HSE06 predicts that a (110)-oriented tetragonal Fe₅Co₃PtNi surface (#99) (7.7 Å film) has an electronic density of states near the Fermi level (within about 0.2 eV) of 0.141 states/eV per atom, a spin polarisation in the vicinity of the Fermi level of 23.45 % and a maximum site-projected spin moment of 3.510 μ_B.
r2SCAN gives Zr on the Y site in tetragonal Y₂RuAgC (#123) (1 in 12) a substitution energy of 0.35 eV.